When an O atom (neighbours Ga at 1.89 Å (which has 4 O), Zn at 1.95 Å (4 O), Ga at 1.95 Å (5 O); 2.87 Å from the defect) at an O vacancy (charge +2; the missing O was bonded to 1 In, 1 Ga and 2 Zn; nearest metals Zn at 2.6 Å, Zn at 2.9 Å, Ga at 3.1 Å, In at 3.1 Å and In at 3.4 Å) in amorphous indium gallium zinc oxide with an atomic ratio of In:Ga:Zn = 3:1:2 (1 eV broadening, energy scale calibrated to ZnO's measured peak) is calculated with r2SCAN with a full core hole (remark: not checked against measurements; a learned potential made the glass; includes a lasting rearrangement of the glass), the O K-edge XANES peak height (absolute cross section, peak 1 of 3) is 1.27 Mb, the O K-edge XANES peak height (absolute cross section, 2nd of 3 peaks) is 0.80 Mb and the peak absorption cross section σ$_{peak}$ at the oxygen K edge (3rd peak out of 3) is 0.44 Mb.
When an O atom (neighbours Ga at 1.92 Å (which has 4 O), Zn at 2.16 Å (4 O), In at 2.16 Å (6 O), In at 2.23 Å (5 O); 1.53 Å from the defect) at an O vacancy (charge +2; the missing O was bonded to 1 In and 2 Ga; nearest metals Ga at 2.0 Å, In at 2.1 Å, In at 2.8 Å, Ga at 3.0 Å and Ga at 3.1 Å) in a-InGaZnO$_{4}$ (cooling rate 270 K/ps) (1 eV broadening, energy scale calibrated to ZnO's measured peak) is calculated with r2SCAN with half a core hole (remark: not checked against measurements; a learned potential made the glass), the O K-edge XANES peak height (absolute cross section, peak 1 of 2) is 1.21 Mb and the O K-edge XANES peak height (absolute cross section, 2nd of 2 peaks) is 1.21 Mb.
We ran r2SCAN with half a core hole on an O atom (neighbours Zn at 1.98 Å (which has 5 O), In at 2.07 Å (6 O), In at 2.15 Å (7 O), In at 2.28 Å (6 O)) in amorphous indium gallium zinc oxide with an atomic ratio of In:Ga:Zn = 2:1:1 (defect-free, quenched sample 8, 1 eV broadening, energy scale calibrated to ZnO's measured peak) (remark: not checked against measurements; a learned potential made the glass) and found that its O K-edge XANES peak height (absolute cross section, peak 1 of 2) is 1.18 Mb and its O K-edge XANES peak height (absolute cross section, 2nd of 2 peaks) is 0.98 Mb.
We ran r2SCAN with half a core hole on an O atom (neighbours Ga at 1.88 Å (which has 5 O), Zn at 1.95 Å (4 O), In at 2.11 Å (6 O); 2.21 Å from the defect) at an O vacancy (charge +2; the missing O was bonded to 1 In and 2 Ga; nearest metals Ga at 2.1 Å, Ga at 2.2 Å, In at 2.8 Å, In at 3.4 Å and In at 3.5 Å) in amorphous indium gallium zinc oxide with an atomic ratio of In:Ga:Zn = 3:1:1 (1 eV broadening, energy scale calibrated to ZnO's measured peak) (remark: not checked against measurements; a learned potential made the glass) and found that its O K-edge XANES peak height (absolute cross section, peak 1 of 2) is 0.99 Mb and its O K-edge XANES peak height (absolute cross section, 2nd of 2 peaks) is 0.96 Mb.
We ran LAK with a full core hole on r2SCAN geometries on an O atom (neighbours Zn at 2.02 Å (which has 4 O), Zn at 2.04 Å (4 O), In at 2.09 Å (5 O), In at 2.16 Å (6 O)) in amorphous In-Zn-O with In:Zn = 1:2 (defect-free, quenched sample 1, 1 eV broadening, energy scale calibrated to ZnO's measured peak) (remark: not checked against measurements; a learned potential made the glass) and found that its O K-edge XANES peak height (absolute cross section, peak 1 of 3) is 1.21 Mb, its O K-edge XANES peak height (absolute cross section, 2nd of 3 peaks) is 0.88 Mb and its peak absorption cross section σ$_{peak}$ at the oxygen K edge (3rd peak out of 3) is 0.39 Mb.
We ran LAK with a full core hole on r2SCAN geometries on an O atom (of a hydroxyl; neighbours Ga at 2.15 Å (which has 5 O), In at 2.16 Å (5 O), In at 2.35 Å (6 O); H at 0.979 Å; 0.98 Å from the defect) at interstitial H (charge +1; as a hydroxyl; nearest metals Ga at 2.5 Å, In at 2.6 Å, In at 2.9 Å, Ga at 3.1 Å and Ga at 3.2 Å) in amorphous In-Ga-O with In:Ga = 1:1 (1 eV broadening, energy scale calibrated to ZnO's measured peak) (remark: not checked against measurements; a learned potential made the glass) and found that its O K-edge XANES peak height (absolute cross section, peak 1 of 2) is 1.32 Mb and its O K-edge XANES peak height (absolute cross section, 2nd of 2 peaks) is 0.94 Mb.
When an O atom (neighbours Ga at 1.87 Å (which has 4 O), Zn at 1.98 Å (4 O), Zn at 2.00 Å (4 O), Zn at 2.09 Å (4 O)) in amorphous Ga-Zn-O with Ga:Zn = 1:2 (defect-free, quenched sample 2, 1 eV broadening, energy scale calibrated to ZnO's measured peak) is calculated with r2SCAN with half a core hole (remark: not checked against measurements; a learned potential made the glass), the absorption cross-section at the only O K-edge peak is 1.61 Mb.
When an O atom (neighbours Zn at 1.98 Å (which has 4 O), Zn at 2.02 Å (4 O), Zn at 2.10 Å (3 O), Zn at 2.16 Å (4 O), Zn at 2.30 Å (4 O); 2.86 Å from the defect) at an O vacancy (charge 0; the missing O was bonded to 4 Zn; nearest metals Zn at 1.5 Å, Zn at 1.5 Å, Zn at 1.9 Å, Zn at 2.4 Å and Zn at 3.4 Å) in amorphous Ga-Zn-O with Ga:Zn = 1:5 (1 eV broadening, energy scale calibrated to ZnO's measured peak) is calculated with r2SCAN with half a core hole (remark: not checked against measurements; a learned potential made the glass), the O K-edge XANES peak height (absolute cross section, peak 1 of 3) is 0.95 Mb, the O K-edge XANES peak height (absolute cross section, 2nd of 3 peaks) is 1.09 Mb and the peak absorption cross section σ$_{peak}$ at the oxygen K edge (3rd peak out of 3) is 0.40 Mb.
We ran LAK with a full core hole on r2SCAN geometries on an O atom (neighbours In at 2.07 Å (which has 5 O), In at 2.13 Å (5 O), In at 2.17 Å (5 O), In at 2.42 Å (6 O); 3.99 Å from the defect) at an O vacancy (charge +2; the missing O was bonded to 2 In and 1 Zn; nearest metals Zn at 1.5 Å, In at 2.1 Å, Zn at 2.7 Å, In at 2.9 Å and Zn at 3.1 Å) in amorphous In-Zn oxide (In:Zn = 2:1) (1 eV broadening, energy scale calibrated to ZnO's measured peak) (remark: not checked against measurements; a learned potential made the glass) and found that its O K-edge XANES peak height (absolute cross section, peak 1 of 3) is 0.79 Mb, its O K-edge XANES peak height (absolute cross section, 2nd of 3 peaks) is 0.99 Mb and its peak absorption cross section σ$_{peak}$ at the oxygen K edge (3rd peak out of 3) is 0.35 Mb.
We ran LAK with a full core hole on r2SCAN geometries on an O atom (neighbours Ga at 1.86 Å (which has 4 O), Ga at 1.92 Å (5 O), Zn at 2.09 Å (5 O), Ga at 2.20 Å (6 O)) in amorphous Ga-Zn-O with Ga:Zn = 5:1 (defect-free, quenched sample 3, 1 eV broadening, energy scale calibrated to ZnO's measured peak) (remark: not checked against measurements; a learned potential made the glass) and found that its O K-edge XANES peak height (absolute cross section, peak 1 of 4) is 1.19 Mb, its O K-edge XANES peak height (absolute cross section, 2nd of 4 peaks) is 0.78 Mb, its peak absorption cross section σ$_{peak}$ at the oxygen K edge (3rd peak out of 4) is 0.76 Mb and its peak absorption cross section σ$_{peak}$ at the oxygen K edge (4th peak out of 4) is 0.41 Mb.
When an O atom (neighbours Ga at 1.92 Å (which has 5 O), In at 2.04 Å (5 O), In at 2.13 Å (5 O)) in amorphous In-Ga-O with In:Ga = 2:1 (defect-free, quenched sample 3, 1 eV broadening, energy scale calibrated to ZnO's measured peak) is calculated with r2SCAN with half a core hole (remark: not checked against measurements; a learned potential made the glass), the O K-edge XANES peak height (absolute cross section, peak 1 of 5) is 0.79 Mb, the O K-edge XANES peak height (absolute cross section, 2nd of 5 peaks) is 0.86 Mb, the peak absorption cross section σ$_{peak}$ at the oxygen K edge (3rd peak out of 5) is 0.89 Mb, the peak absorption cross section σ$_{peak}$ at the oxygen K edge (4th peak out of 5) is 0.69 Mb and the peak absorption cross section σ$_{peak}$ at the oxygen K edge (5th peak out of 5) is 0.56 Mb.
When the mean spectrum of 8 random O atoms in amorphous indium gallium zinc oxide with an atomic ratio of In:Ga:Zn = 1:1:2 (defect-free, quenched sample 8, 1 eV broadening, energy scale calibrated to ZnO's measured peak) is calculated with LAK with a full core hole on r2SCAN geometries (remark: not checked against measurements; a learned potential made the glass), the O K-edge XANES peak height (absolute cross section, peak 1 of 2) is 0.83 Mb and the O K-edge XANES peak height (absolute cross section, 2nd of 2 peaks) is 0.75 Mb.
We ran r2SCAN with half a core hole on an O atom (neighbours Ga at 1.84 Å (which has 4 O), Ga at 1.84 Å (4 O), Ga at 1.96 Å (5 O); 2.37 Å from the defect) at an O vacancy (charge +2; the missing O was bonded to 3 Ga; nearest metals Ga at 2.1 Å, Ga at 2.3 Å, Ga at 2.7 Å, Ga at 2.7 Å and Ga at 3.8 Å) in amorphous In-Ga-O with In:Ga = 1:5 (1 eV broadening, energy scale calibrated to ZnO's measured peak) (remark: not checked against measurements; a learned potential made the glass) and found that its O K-edge XANES peak height (absolute cross section, peak 1 of 2) is 1.46 Mb and its O K-edge XANES peak height (absolute cross section, 2nd of 2 peaks) is 0.82 Mb.
We ran r2SCAN with half a core hole on an O atom (neighbours Ga at 1.84 Å (which has 4 O), Ga at 1.89 Å (5 O), Ga at 2.22 Å (5 O); 3.43 Å from the defect) at an O vacancy (charge 0; the missing O was bonded to 3 Ga; nearest metals Ga at 1.5 Å, Ga at 1.6 Å, Ga at 2.6 Å, Ga at 3.5 Å and Zn at 3.5 Å) in amorphous indium gallium zinc oxide with an atomic ratio of In:Ga:Zn = 1:4:1 (1 eV broadening, energy scale calibrated to ZnO's measured peak) (remark: not checked against measurements; a learned potential made the glass) and found that its O K-edge XANES peak height (absolute cross section, peak 1 of 3) is 0.83 Mb, its O K-edge XANES peak height (absolute cross section, 2nd of 3 peaks) is 1.00 Mb and its peak absorption cross section σ$_{peak}$ at the oxygen K edge (3rd peak out of 3) is 0.46 Mb.
When an O atom (neighbours Ga at 1.82 Å (which has 4 O), Ga at 1.92 Å (4 O), Zn at 1.99 Å (4 O)) in amorphous In-Ga-Zn oxide (In:Ga:Zn = 1:3:2) (defect-free, quenched sample 5, 1 eV broadening, energy scale calibrated to ZnO's measured peak) is calculated with r2SCAN with a full core hole (remark: not checked against measurements; a learned potential made the glass), the O K-edge XANES peak height (absolute cross section, peak 1 of 3) is 1.11 Mb, the O K-edge XANES peak height (absolute cross section, 2nd of 3 peaks) is 0.87 Mb and the peak absorption cross section σ$_{peak}$ at the oxygen K edge (3rd peak out of 3) is 0.57 Mb.
When an O atom (neighbours Ga at 1.85 Å (which has 4 O), Ga at 1.94 Å (5 O), In at 2.20 Å (6 O)) in amorphous indium gallium zinc oxide with an atomic ratio of In:Ga:Zn = 1:2:1 (defect-free, quenched sample 6, 1 eV broadening, energy scale calibrated to ZnO's measured peak) is calculated with r2SCAN with half a core hole (remark: not checked against measurements; a learned potential made the glass), the O K-edge XANES peak height (absolute cross section, peak 1 of 3) is 1.22 Mb, the O K-edge XANES peak height (absolute cross section, 2nd of 3 peaks) is 0.84 Mb and the peak absorption cross section σ$_{peak}$ at the oxygen K edge (3rd peak out of 3) is 0.78 Mb.
When an O atom (neighbours Zn at 1.98 Å (which has 4 O), Zn at 2.10 Å (4 O), In at 2.20 Å (6 O), In at 2.31 Å (5 O)) in amorphous In-Zn-O with In:Zn = 1:1 (defect-free, quenched sample 5, 1 eV broadening, energy scale calibrated to ZnO's measured peak) is calculated with r2SCAN with half a core hole (remark: not checked against measurements; a learned potential made the glass), the O K-edge XANES peak height (absolute cross section, peak 1 of 3) is 1.15 Mb, the O K-edge XANES peak height (absolute cross section, 2nd of 3 peaks) is 0.93 Mb and the peak absorption cross section σ$_{peak}$ at the oxygen K edge (3rd peak out of 3) is 0.46 Mb.
When an O atom (neighbours Ga at 1.82 Å (which has 4 O), In at 2.15 Å (6 O), In at 2.35 Å (6 O), In at 2.52 Å (7 O)) in amorphous indium gallium zinc oxide with an atomic ratio of In:Ga:Zn = 3:2:1 (defect-free, quenched sample 4, 1 eV broadening, energy scale calibrated to ZnO's measured peak) is calculated with LAK with a full core hole on r2SCAN geometries (remark: not checked against measurements; a learned potential made the glass), the O K-edge XANES peak height (absolute cross section, peak 1 of 3) is 1.17 Mb, the O K-edge XANES peak height (absolute cross section, 2nd of 3 peaks) is 0.62 Mb and the peak absorption cross section σ$_{peak}$ at the oxygen K edge (3rd peak out of 3) is 0.53 Mb.
We ran r2SCAN with a full core hole on an O atom (neighbours Ga at 1.84 Å (which has 4 O), Ga at 1.86 Å (4 O), In at 2.12 Å (6 O)) in amorphous indium gallium zinc oxide with an atomic ratio of In:Ga:Zn = 4:2:3 (defect-free, quenched sample 5, 1 eV broadening, energy scale calibrated to ZnO's measured peak) (remark: not checked against measurements; a learned potential made the glass) and found that its O K-edge XANES peak height (absolute cross section, peak 1 of 2) is 0.77 Mb and its O K-edge XANES peak height (absolute cross section, 2nd of 2 peaks) is 1.11 Mb.
When an O atom (neighbours In at 2.10 Å (which has 6 O), In at 2.11 Å (6 O), In at 2.23 Å (6 O), In at 2.32 Å (6 O)) in amorphous In2O3 (defect-free, quenched sample 5, 1 eV broadening, energy scale calibrated to ZnO's measured peak) is calculated with r2SCAN with half a core hole (remark: not checked against measurements; a learned potential made the glass), the O K-edge XANES peak height (absolute cross section, peak 1 of 2) is 0.96 Mb and the O K-edge XANES peak height (absolute cross section, 2nd of 2 peaks) is 1.22 Mb.
When an O atom (of a hydroxyl; neighbours Zn at 1.94 Å (which has 4 O), In at 2.07 Å (6 O); H at 1.001 Å; 1.0 Å from the defect) at interstitial H (charge +1; as a hydroxyl; nearest metals Zn at 2.4 Å, Zn at 2.5 Å, In at 2.6 Å, In at 2.9 Å and Zn at 2.9 Å) in amorphous In-Zn oxide (In:Zn = 1:3) (1 eV broadening, energy scale calibrated to ZnO's measured peak) is calculated with r2SCAN with a full core hole (remark: not checked against measurements; a learned potential made the glass; includes a lasting rearrangement of the glass), the O K-edge XANES peak height (absolute cross section, peak 1 of 2) is 0.92 Mb and the O K-edge XANES peak height (absolute cross section, 2nd of 2 peaks) is 1.23 Mb.
We ran LAK with a full core hole on r2SCAN geometries on an O atom (neighbours Zn at 1.95 Å (which has 4 O), Ga at 1.96 Å (3 O), Zn at 1.98 Å (4 O), In at 2.21 Å (5 O); 3.21 Å from the defect) at an O vacancy (charge 0; the missing O was bonded to 1 Ga and 2 Zn; nearest metals Zn at 1.3 Å, Ga at 1.6 Å, Ga at 2.8 Å, Zn at 2.9 Å and Zn at 3.4 Å) in amorphous indium gallium zinc oxide with an atomic ratio of In:Ga:Zn = 1:3:6 (1 eV broadening, energy scale calibrated to ZnO's measured peak) (remark: not checked against measurements; a learned potential made the glass) and found that its O K-edge XANES peak height (absolute cross section, peak 1 of 2) is 1.02 Mb and its O K-edge XANES peak height (absolute cross section, 2nd of 2 peaks) is 0.98 Mb.
We ran r2SCAN with a full core hole on an O atom (neighbours Ga at 1.81 Å (which has 4 O), Zn at 2.00 Å (5 O), In at 2.15 Å (6 O), In at 2.51 Å (6 O)) in amorphous In-Ga-Zn oxide (In:Ga:Zn = 2:2:1) (defect-free, quenched sample 8, 1 eV broadening, energy scale calibrated to ZnO's measured peak) (remark: not checked against measurements; a learned potential made the glass) and found that its O K-edge XANES peak height (absolute cross section, peak 1 of 3) is 0.90 Mb, its O K-edge XANES peak height (absolute cross section, 2nd of 3 peaks) is 1.07 Mb and its peak absorption cross section σ$_{peak}$ at the oxygen K edge (3rd peak out of 3) is 0.65 Mb.